Computed values

Tc$_2$ScSiC [No. 63], (001) face by r2SCAN meta-GGA → surface energy 2.36 J/m2
SnZn$_2$ON$_2$ [No. 119] by an optimally tuned hybrid (PBE-based) → tuned share of exact exchange at short range 18.7 %, spread of the Wannier function that it's tuned on 1.49 Å²
rutile GeO2 [P42/mnm] by r2SCAN meta-GGA → Fröhlich coupling α of the electrons 1.13, binding of the electrons' large polaron 98.9 meV, mass of the electrons' large polaron 0.328 mₑ, Fröhlich coupling α of the holes 2.52, binding of the holes' large polaron 226.4 meV, mass of the holes' large polaron 2.280 mₑ
CrHf2Ge2TaN8 [P2221] by DFT (PBEsol) → density 8.95 g/cm³, energy above competing phases 80 meV/atom, states at Fermi level 0.12 per eV per atom